First-principles data

theta-tantalum nitride, (Co_Ta + V_Ta) complex, at the global minimum of its migration energy profile; r2SCAN (remark: not checked against measurements); site-projected magnetic moment at the solute, μ_solute: 2.0 Bohr magnetons; defect-induced magnetic moment change ΔM: 2.8 Bohr magnetons
the aqueous cleavage of the Ge-Si bond of GeH2F-SiH3 (a cluster model of SiGe) by F⁻, 3 further explicit waters, etchant at 1 mol/L, direct path with no adduct; PBE0-D3(BJ)/SMD//B3LYP-D4 (remark: this method missed its lab check); G_rel of the reactant complex (RC) at 25 °C, with the infinitely separated reactants set to zero: 38.0 kJ mol⁻¹; Gibbs energy of the first transition state relative to the separated reactants (Ge-F forms, Ge-O forms and Ge-Si breaks, 25 °C): 148.7 kJ/mol; G_rel of the intermediate after bond scission and attachment of a new group to the center (25 °C, reference: separated reactants): 137.8 kJ mol⁻¹; ΔG of TS2 vs. separated reactants (H transfer, 25 °C): 135.8 kJ mol⁻¹; Gibbs free energy change from the separated reactants to the product complex at 25 °C: 7.9 kJ mol⁻¹